{"formula": "tetragonal TiPd2", "sg": "I4/mmm", "case": "uniaxial [001] strain of -2%", "xc": "SOGGA11", "calculated band gap [eV]": 0.00}
{"formula": "tetragonal Fe4CoSn", "sg": "P4/mmm", "xc": "DFT (r2SCAN)", "calculated band gap [eV]": 0.00}
{"formula": "trigonal SrCoO6Br", "sg": "P312", "case": "cell parameters taken from SrCoO6I", "xc": "PBEsol+U", "calculated band gap [eV]": 0.50}
{"formula": "monoclinic InAl3Sb2As2", "sg": "Cm", "case": "-1.6% isotropic strain within the (010) plane", "xc": "hybrid DFT (HSE06)", "calculated band gap [eV]": 0.70}
{"formula": "tetragonal ordered Hg0.5Zn0.5S", "sg": "I-42d", "xc": "hybrid DFT (HSE06)", "calculated band gap [eV]": 1.61}
{"formula": "CdHg2Te2Se", "sg": "Cmc21", "xc": "hybrid DFT (HSE06)", "calculated band gap [eV]": 0.46}
{"formula": "half-Heusler CoNbSb", "xc": "MS1", "calculated band gap [eV]": 0.00}
{"formula": "KN3", "sg": "R-3m", "xc": "evGW0@r2SCAN", "calculated band gap [eV]": 7.40}